formula	symmetry	method	E_form [eV per atom]
trigonal BAl₃N₃Sb	P3m1, #156	r2SCAN+rVV10	-0.74
orthorhombic Pb₆S₂Te₃Se	Amm2, #38	PET-MAD-S 1.6 (machine-learned potential)	-0.56